Simulation summary

Compound & Symmetry & Case & Theory & Remark & Principal ¹⁹F hyperfine value (smallest in size) [MHz] & Principal ¹⁹F hyperfine value (middle in size) [MHz] & Principal ¹⁹F hyperfine value (largest in size) [MHz] & Core-polarization part of the isotropic ¹⁹F hyperfine coupling [MHz] \\
\hline
wurtzite GaN & - & complex of fluorine in an interstitial position and a missing gallium atom, charge +1, spin 3/2, about C3v symmetry, nucleus: F with 1 N at 1.46 Å, part of the defect, 2.58 Å from the atom with the most spin & HSE06 hybrid DFT & a state with opposed spins is lower; the ground state is unsure; in a test radical the isotropic part was over 25% off the all-electron value & 143 & 176 & 176 & -16.6 \\
4H-SiC & P63mc & B on C's site next to interstitial F, 4H polytype, charge +1, spin 1/2, on the quasi-cubic site of C, about Cs symmetry, nucleus: F with 1 B at 1.43 Å and 1 Si at 1.68 Å, part of the defect, 1.43 Å from the atom with the most spin & HSE06 hybrid DFT & in a test radical the isotropic part was over 25% off the all-electron value & 104 & 108 & 334 & -49.5 \\
cubic Y2O3 & Ia-3 & substitutional fluorine impurity at the oxygen site, charge 0, spin 1/2, about C1 symmetry, nucleus: F with 4 Y at 2.33 to 2.60 Å, part of the defect, 2.6 Å from the atom with the most spin & HSE06 hybrid DFT & this charge is never the stable one; in a test radical the isotropic part was over 25% off the all-electron value & 70.6 & 70.9 & 86.1 & -1.53 \\
InGaZnO4 & P2/m & Al on Ga's site next to interstitial F, Ga and Zn ordered in rows, charge 0, spin 1/2, about C1 symmetry, nucleus: F with 1 Al at 1.78 Å and 2 Zn at 1.97 to 2.13 Å, part of the defect, 2.18 Å from the atom with the most spin & HSE06 hybrid DFT & in a test radical the isotropic part was over 25% off the all-electron value & -12.0 & -13.0 & 256 & -60.0 \\
α-quartz SiO2 & - & complex of fluorine in an interstitial position and a substitutional germanium impurity at the silicon site, charge 0, spin 1/2, about C1 symmetry, nucleus: F with 1 Ge at 1.82 Å and 1 O at 2.02 Å, part of the defect, 2.02 Å from the atom with the most spin & HSE06 hybrid DFT & HSE06, which gave the structure, may spread the hole too far; in a test radical the isotropic part was over 25% off the all-electron value & -174 & -179 & 1230 & -333 \\
bixbyite In2O3 & Ia-3 & interstitial F, charge 0, spin 1/2, about C1 symmetry, nucleus: F with 2 In at 2.12 to 2.17 Å and 1 O at 2.26 Å, part of the defect, 2.26 Å from the atom with the most spin & HSE06 hybrid DFT & in a test radical the isotropic part was over 25% off the all-electron value & 0.02 & 1.70 & 456 & -105 \\
diamond cubic Si & - & complex of fluorine in an interstitial position and the vacancy, charge -1, spin 1, about C3v symmetry, nucleus: F with 1 Si at 1.63 Å, part of the defect, 2.82 Å from the atom with the most spin & HSE06 hybrid DFT & rough, as it's sensitive to the k-mesh; in a test radical the isotropic part was over 25% off the all-electron value & 5.35 & 5.35 & -16.3 & -17.2 \\
monoclinic HfO2 & P21/c & complex of hydrogen in an interstitial position and a substitutional fluorine impurity at the oxygen site, charge +1, spin 1/2, on the O site with 3 Hf at a mean 2.08 Å, about C1 symmetry, nucleus: F with 3 Hf at 2.15 to 2.26 Å and 1 O at 2.47 Å, part of the defect, 3.9 Å from the atom with the most spin & HSE06 hybrid DFT & this charge is never the stable one; in a test radical the isotropic part was over 25% off the all-electron value & -0.73 & 1.03 & -1.32 & -0.02 \\